Task: estimate the HSE06 result for ordered In$_{0.8}$Al$_{0.2}$N (100) (I$\bar{4}$m2, No. 119) (5.1 Å thin film) (remark: doubtful: the cells may differ in a second way, such as a distortion that only some of them made, so their differences needn't come from the stated change).
Answer: ionization energy 5.55 eV

Task: estimate the PET-OMat-S (machine-learned potential) result for Ti2PtAgAl2 (P-6m2).
Answer: V/N 16.0 Å³ per atom

Q: What does HSE06 give for intermetallic Ti$_{2}$Rh (001) (I4/mmm, No. 139) (4.8 Å thin film)?
A: The WF is 3.73 eV.

Q: What does HSE12 give for intermetallic Sr$_{2}$Ca (110) (I4/mmm, No. 139) (5.8 Å thin film)?
A: The mean density of states in a window of roughly ±0.2 eV centred on E$_{F}$ is 0.910 states/eV per atom.

Task: estimate the PBEsol result for Nb$_{4}$C$_{2}$SiGe (11$\bar{2}$0) (P$\bar{6}$m2, No. 187) (8.0 Å thin film).
Answer: surface energy γ 2.66 J/m2

Q: What does HISS+SOC give for intermetallic MgHfBi (100) (P4/nmm, No. 129) (6.5 Å thin film)?
A: The mean density of states in a window of roughly ±0.2 eV centred on E$_{F}$ is 0.404 states/eV per atom.

Task: estimate the r²SCAN result for intermetallic Rh$_{2}$AgSn$_{4}$ (10$\bar{1}$1) (R$\bar{3}$m, No. 166) (7.3 Å thin film).
Answer: surface energy γ 0.82 J/m2

Task: estimate the LDA result for NiSbAs (Pmn2$_{1}$, No. 31) (remark: without LO-TO splitting).
Answer: highest Γ-point phonon frequency 277 cm-1

Task: estimate the HSE06 result for intermetallic TaCu$_{2}$Al (110) (P4mm, No. 99) (6.0 Å thin film).
Answer: computed E$_{g}$ 0.00 eV

Q: What does PBEsol give for neutral hydrogen in an interstitial position in Ge$_{7}$Si$_{4}$C (Cm, No. 8) (36-atom cell, μ$_{i}$ = μ$_{i}$(pure element))?
A: The energy of formation is -0.77 eV.

Task: estimate the rev-vdW-DF2 result for a neutral Rh vacancy (5-fold site) in LaRh2P2 (P4/nmm) (40-atom cell).
Answer: mean density of states in a window of roughly ±0.4 eV centred on E$_{F}$ 0.551 states/eV per atom

Q: What does HSE06 give for gold replacing copper in Pd$_{6}$CuAs (palladium copper arsenide) (C2/m, No. 12) (sublattice concentration 1/4)?
A: The substitution energy E$_{sub}$ is 1.13 eV.